Computed values

Compound; Space group; Case; Theory; Result
TaW2MoP4; C2; -; DFT (PBEsol); elastic Debye temperature θ_D 485.9 K
Cd2 Mg1 S2 Te1; P3m1, No. 156; (0001) plane strained biaxially by +4.5%; DFT (r2SCAN); "E_strain 29.27 meV/atom; mean in-plane stress σ_∥ (positive = tensile) 3.603 GPa"
Co1 V1; P4/mmm, No. 123; -; SOGGA; N(E) within ~0.4 eV of E_F 1.173 states/eV per atom
Hf4 N2 P1 Sn1; P-6m2, No. 187; -; vdW-DF3-opt1; volume 15 A^3/atom